A C atom (bonded to H, O and 2 C) of intact adsorbed AlMe2(OiPr) on bare (001) surface of monoclinic HfO₂ (surface concentration Γ = 0.95 nm⁻²) was studied in r²SCAN ΔSCF on r²SCAN+rVV10 geometries (remark: not checked against measurements; the surface is metastable, as it has a lower form; at best metastable, as a reacted form is lower; a bond of the surface opens), where its ΔEB(C 1s) relative to C bound to H, O and 2 C in the free Me2Al(OiPr) molecule equals 0.22 eV, its initial-state part of the C 1s shift (relative to C bonded to H, O and 2 C in gaseous AlMe2(OiPr)) equals 1.35 eV and its ΔEFS, final-state contribution to the C 1s BE shift relative to C bonded to H, O and 2 C in gaseous DMAI equals -1.13 eV. Within HSE06, N on O's site next to N on O's site in Cu2O (Pn-3m) (in its lowest form at each charge) (remark: the spin is unsure; not checked against measurements) is found to have a (-/0) charge transition level above the VBM of 0.54 eV, a shift per unit pressure of the (0/-1) defect level measured from the valence band edge, ET − EV of -5 meV/GPa and a pressure coefficient of the depth of the (0/-1) charge transition level below the conduction band edge of 28 meV/GPa. A surface Zr atom (bonded to 6 O, and to Cl of the adsorbate; 1.1 Å below the adsorbate-free surface's top heavy atom; one of 2 alike) beside intact adsorbed AlCl3 on bare (1̄11) surface of monoclinic ZrO₂ (surface concentration Γ = 0.75 nm⁻²) was studied in PBEsol ΔSCF on r²SCAN+rVV10 geometries (remark: its lab check passed, but had no case like this; at best metastable, as a reacted form is lower; less sure for a transition metal in a compound), where its Zr 3d5/2 core-level shift with respect to the substrate line equals 0.12 eV. gaseous AlF3(SMe2) (name: (dimethyl sulfide)trifluoroaluminium) was studied in G0W0@ωB97X-D3(BJ)//ωB97X-D3(BJ), where its EB of occupied level 1 (numbered from the HOMO, degenerate levels grouped) equals 11.4 eV. Within harmonic transition-state theory on optB88-vdW//rev-vdW-DF2, the reaction MoO(acac)2* → MoO(acac)* + acac* on Mo(111) (acac: acetylacetonate) (remark: the same calculation in rev-vdW-DF2 missed its lab check on barriers; the saddle has no imaginary mode on a rigid slab; the barrier may be far too high, as the path may not begin at the reactant's lowest pose; DFT didn't follow the whole path) is found to have a log10 of the rate constant of the forward reaction in s⁻¹ at 200 °C of 9.2, a log10 of the rate constant of the forward reaction in s⁻¹ at 300 °C of 9.7, a log10 of the rate constant of the forward reaction in s⁻¹ at 400 °C of 10.1 and a log10 kb (s⁻¹ per site, unit coverages) at 300 °C of 5.7. Ta_Sn-doped Zn₂SnO₄ (P₄₁₂₂) at 25% site fraction, 3.1×10²¹ Ta/cm³ (periodic dopants in charge state q = 0, undoped lattice parameters from r2SCAN, w/o SOC) was studied in TASK on r²SCAN geometries (remark: not checked against measurements; one dopant per cell can't show mixed charge states; dopant states pin the Fermi level, so the carrier count is an estimate), where its number of delocalised electrons contributed per dopant equals 0.67. The band of the bend of OH bonded to Si (mixed with the Si-O stretch of OH bonded to Si; motion of the slab's own bonds; the higher in wavenumber of 2 such; one mode per cell) at the reacting site before the step O-SiMe3* + AlMe2(OiPr) → O-AlMe(OiPr)* + SiMe4 (earlier: SiMe3(NMe2) binds at O-H and loses NMe2 as HNMe2) on low-cristobalite SiO₂(101) (single-silanol coverage: 4.9 nm⁻²) (cell area 1.6 nm²) was studied in r²SCAN+rVV10, where its contribution of the assigned motion to the band equals 49 %. An O vacancy (charge +2; 4.2 Å into the amorphous Al2O3 from the interface; nearest its centre are Al at 1.9 Å, O at 2.0 Å and O at 2.1 Å) in a stack of amorphous HfO₂ on an amorphous Al₂O₃ substrate was studied in PBEsol on HSE06 geometries (remark: atoms' shifts narrowly missed their lab check; one small model of the interface; includes a wider rearrangement of the stack), where its defect-induced initial-state Al 2p core-level shift for one atom 3.2 Å from the defect center equals 0.40 eV, its defect-induced initial-state O 1s core-level shift for one atom 3.2 Å from the defect center equals 0.17 eV, its defect-induced O 1s BE shift without final-state effects (one atom 3.4 Å from the defect center, lower signed value of the 2 site types there) equals -0.21 eV, its initial-state ΔBE(O 1s) due to the defect (single atom, higher ΔBE of 2 site types 3.4 Å from defect center) equals 0.65 eV and its defect-induced initial-state Al 2p core-level shift for one atom 3.5 Å from the defect center equals 0.33 eV. O2 adsorbed on hydroxylated α-Al2O3(1-102), with 4.1 terminal OH and 4.1 bridging OH per nm² (coverage 0.82 per nm², intact) was studied in RPBE-D3//r²SCAN+rVV10 (remark: not checked against measurements), where its energy of adsorption, negative when adsorption is favorable equals -0.06 eV. Within RPBE//rev-vdW-DF2, MoH2Cp2 adsorbed on Si-terminated tetragonal MoSi2(112) precovered with 6.1 Cl per nm² (surface cell area 1.65 nm²) (remark: the same calculation in rev-vdW-DF2 missed its lab check on clean surfaces; the surface itself rearranges; includes a transfer of charge that depends on the cell, and is probably overstated; an adsorbed state may be short-lived; the search may have missed a lower arrangement of the layer; may include a further rebuilding of the surface; it binds differently on the clean surface) is found to have a shift in adsorption energy vs. the clean surface (positive if weaker) of -0.04 eV. Within DD-r²SCAN, a N vacancy paired with an interstitial H atom in beta-N₄Si₃ (N sublattice position coordinated by 3 Si atoms, mean separation 1.74 Å, total spin magnetization 1 μB (charge state -1), 0 μB (charge state -2), metastable state of the -2 defect) (remark: one charge is never the lowest (negative U); such values missed their lab check) is found to have an energy released on relaxing charge state -1 from the equilibrium geometry of charge state -2 to its own of 1.12 eV, a Huang-Rhys parameter for charge state -1, from the relaxed geometry of charge state -2 of 19, an effective harmonic phonon energy of the q = -1 potential energy curve in the -1/-2 configuration coordinate diagram of 52 meV, an energy released on relaxing charge state -2 from the equilibrium geometry of charge state -1 to its own of 1.17 eV, a Huang-Rhys parameter for charge state -2, from the relaxed geometry of charge state -1 of 19 and an effective harmonic phonon energy of the q = -2 potential energy curve in the -1/-2 configuration coordinate diagram of 56 meV. Within LAK on r²SCAN geometries, a Zn atom (bonded to 4 O; 2.40 Å from the defect) at interstitial H (charge +1; as a hydroxyl; nearest metals Zn at 2.2 Å, Zn at 2.3 Å, Zn at 2.4 Å, Zn at 2.5 Å and Zn at 2.6 Å) in a-In-Zn-O (cation ratio In:Zn = 1:5) (remark: such values missed their lab check; a learned potential made the glass) is found to have a ⁶⁷Zn quadrupolar coupling constant C_Q of -19.2 MHz.